Calculated properties

UGe3 [C2/m] by DFT (r2SCAN) => total magnetic moment per atom 0.00 μB/atom
Hg2CdTeSe2 [Imm2, orthorhombic] by r2SCAN+rVV10 => total magnetic moment per atom 0.00 μB/atom
GaAl7V24O72 [P-1, triclinic] by hybrid DFT (HSE06) => calculated energy gap including spin-orbit interaction 3.89 eV
Ti15SiO32 [P1, triclinic] by DFT (r2SCAN) => total magnetic moment per atom 0.00 μB/atom
MgAl10O16 [R3m, rhombohedral] by r2SCAN+rVV10 => total magnetic moment per atom 0.00 μB/atom
Y4ZnSe3 [I4/mmm, tetragonal], (100) slab by DFT (r2SCAN) => work function 3.14 eV
LiAsSe2 [Cc], (010) surface by r2SCAN+rVV10 (remark: a learned potential puts a cut that couldn't be used 0.06 J/m² lower) => electron affinity E_ea calculated with a semilocal XC functional 4.49 eV, semi-local DFT ionization potential (IP) 5.11 eV
Cu2HfSn [Fm-3m, cubic] by DFT (r2SCAN) => cell volume per atom 16.1 Å3/atom